Crystal; System; Functional; Remark; Result
gas-phase dissociative electron attachment e⁻ + Al(C5Me5) → Al⁻ + C5Me5; -; ωB97M-V//ωB97X-D3(BJ); not checked against measurements; minimum energy thermochemically required for the reaction at 0 K 3.57 eV
a perfect crystal of fcc Cu; pulled normal to (310) at 0 K with the lateral lattice held and no shear, in its smallest cell, which allows no slip, tension positive; RPBE; -; "tensile stress at 18% strain 16.0 GPa; tensile stress at 21% strain 16.9 GPa; tensile stress at 24% strain 17.6 GPa; tensile stress at 27% strain 18.0 GPa; tensile stress at 30% strain 18.2 GPa; tensile stress at 33% strain 18.2 GPa"